Calculations on dicobalt silicide (P6_3/mmc) with r2SCAN meta-GGA yield an E_form of -0.2 eV atom⁻¹. Measurements on Co2Si (Pnma) find a formation enthalpy of -27.6 kcal/mol (298 K, listed as formation energy).
With r2SCAN meta-GGA, we obtain for VTa2Si2Ge (Cmmm) a V/N of 15 Å^3/atom.
With HSE06 hybrid DFT, we obtain for RhGeO4 (Cmmm) (+2% [010] uniaxial strain) a softest optical mode frequency at q = 0 (negative if unstable) of 158.3 cm⁻¹.
Calculations on tungsten phosphide (P6_3/mmc) (starting from the NiAs-type structure) with DFT (PBEsol) yield a bulk resistivity × MFP, basal plane of 13.07 10⁻¹⁶ Ω m², a ρλ along the c-axis of 7.031 10⁻¹⁶ Ω m² and a structural energy difference relative to the Pnma form of 41.12 meV per atom.
Calculations on Na3AsSe4 (I-43m) with DFT (PBEsol) yield a V/N of 24 Å^3/atom.
With r2SCAN meta-GGA, we obtain for RhNb (P2/m) (under 3 GPa) (remark: without LO-TO splitting) a highest phonon wavenumber at q = 0 (without LO–TO splitting) of 213 cm⁻¹.
Calculations on Mo5V2Ta (I4/mmm) (fixed TaNb2Mo5 cell) with r2SCAN meta-GGA yield a mean distance to the closest neighbouring atom of 2.752 angstrom and an average nearest-neighbor distance at the 8-coordinate V site of 2.750 angstrom.
With rVV10, we obtain for tetradymite-type Hf2PTe2 (remark: without LO-TO splitting) a highest phonon wavenumber at q = 0 (without LO–TO splitting) of 327 cm⁻¹.
With PET-MAD-S 1.6 (machine-learned potential), we obtain for ZnSn4Se5 (I4) (remark: without LO-TO splitting) a highest phonon wavenumber at q = 0 (without LO–TO splitting) of 165 cm⁻¹.
Calculations on ZnCdSn2P2As2 (C2) (+2% uniaxial strain along [001]) with r2SCAN meta-GGA yield a V/N of 26 Å^3/atom.
With DFT-LDA, we obtain for Al3AgSc4 (I4/mmm) an E_form of -0.4 eV atom⁻¹.
Calculations on Bi3GaAl2Rb3H3 (R3) (under uniaxial strain of +3% in the [1-100] direction, other dimensions fixed) with SevenNet-0+D3(BJ) (machine-learned potential) yield an energy relative to the unstrained structure of 3.003 meV per atom and a tension-positive uniaxial stress of 1.121 GPa.
With PET-MAD-S 1.6 (machine-learned potential), we obtain for Ti2MoSi (Ama2) a bulk modulus B_0 of 157 GPa.
With DFT (PBEsol), we obtain for BaMgCu2 (R-3m) a bulk modulus B_0 of 40 GPa.
Calculations on InPdAu2 (I4/mmm) with HSE06 hybrid DFT yield a DOS within ~0.2 eV of E_F of 0.299 states/eV per atom and an avg. Fermi velocity v_F of 12.39 10⁵ m/s.
Calculations on TiNi (P4/nmm) with HSE06 hybrid DFT (remark: without LO-TO splitting) yield a highest phonon wavenumber at q = 0 (without LO–TO splitting) of 275 cm⁻¹.
With SevenNet-0 (machine-learned potential), we obtain for ZnYP (P-6m2) a Hill-averaged shear modulus G_H of 11.77 GPa, an E_VRH of 33.54 GPa, an elastic stiffness coefficient c11 of 92.63 GPa, an elastic stiffness coefficient c12 of 84.09 GPa, an elastic stiffness coefficient c13 of 48.84 GPa and an elastic stiffness coefficient c33 of 116.5 GPa.
With r²SCAN+rVV10, we obtain for Ca2SrO3 (P-3m1) (under 3 GPa) a V/N of 14 Å^3/atom.
With BEEF-vdW, we obtain for AlSc2N3 (C2/m) a V/N of 11 Å^3/atom.
With DFT (PBEsol), we obtain for Mg2PbSiBi4 (I-4) a V/N of 36 Å^3/atom.
With r²SCAN+rVV10, we obtain for CdSrS2O8 (P-3m1) (remark: doubtful) an orientationally averaged effective hole mass (harmonic average) of 2.613 m_e.
Calculations on BiNi6V (P4/mmm) (biaxially strained by -3% in the (001) plane) with SevenNet-0 (machine-learned potential) yield a V/N of 12 Å^3/atom.
With DFT-LDA, we obtain for ZnSiAsP (I2_12_12_1) a V/N of 19 Å^3/atom.
Calculations on InNi3 (Pm-3m) (-1.2% [001] uniaxial strain) with DFT (PBEsol) (remark: without LO-TO splitting) yield a highest phonon wavenumber at q = 0 (without LO–TO splitting) of 260 cm⁻¹.